Simulation summary

| formula | space group | system | functional | result |
|---|---|---|---|---|
| Na2CoF4 | Pbam, No. 55 | - | r2SCAN meta-GGA | V/N 12.0 Å³/atom |
| (105) AgCuHgSnTe4 surface | I-4, No. 82 | - | r2SCAN+rVV10 | γ_surf 0.47 J/m² |
| ZnAlNOF6 | Pnma, No. 62 | - | r2SCAN meta-GGA | magnetic moment 0.00 μ_B/atom |
| TiTaC2 | P4/mmm, No. 123 | - | r2SCAN, from the Fermi surface | average plasma frequency 6.33 eV |
| Y2Bi3Te | P4mm, No. 99 | - | r2SCAN meta-GGA | theoretical density 8.51 g/cc; energy above the convex hull of competing phases 128 meV per atom; E_coh 3.74 eV per atom; DOS at the Fermi level 0.66 per eV per atom |
| Cu3TaTe2Se2 | Cmm2 | temperature: 300 | r2SCAN meta-GGA | max. principal κ_L (300 K, BTE, r2SCAN) 4.39 W m⁻¹ K⁻¹; r2SCAN-BTE orientationally averaged lattice thermal conductivity at room temperature in the isotopically pure limit 4.24 W m⁻¹ K⁻¹; 4ph scattering rate Γ_4ph normalised by the total rate for heat-carrying modes at room temperature (BTE with r2SCAN force constants) 6.7 %; Λ_50 at room temperature (phonon BTE, r2SCAN) 86.6 nm; κ_L along a at room temperature (BTE, r2SCAN) 4.20 W m⁻¹ K⁻¹; lattice thermal cond. κ_latt ∥ b (T = 300 K, r2SCAN, Boltzmann eq.) 4.39 W m⁻¹ K⁻¹ |
| platinum digermanide | Pnnm, No. 58 | - | r2SCAN meta-GGA | E_form -0.33 eV per atom |
| Cu3CoRh2O6 | P-3m1, No. 164 | temperature: 300 | HSE06 hybrid DFT | phonon thermal conductivity along c at room temperature from Boltzmann transport calculations with the HSE06 hybrid functional 66.65 W m⁻¹ K⁻¹ |